Computed values

H-passivated Si(100)-2×1 with each dimer atom bonded to one H, reaction Hf(MeCp)2Me2 → Hf(MeCp)2Me* + Me* (opening one of the surface's Si-Si bonds; Hf(MeCp)2Me2 = dimethylbis(methylcyclopentadienyl)hafnium), slab cell with a surface area of 1.18 nm²; r2SCAN+rVV10 (remark: a structure isn't fully relaxed; crowded by its periodic images); Hf–Si separation at the saddle point for the bond that forms 4.12 Å; C–Si separation at the saddle point for the bond that forms 2.09 Å; d_TS(Hf–C) of the bond cleaved in the reaction 2.52 Å; Si-Si distance at the transition state, for a bond that the reaction breaks 2.63 Å; minimum possible magnitude of the transition state's imaginary frequency 45 cm^-1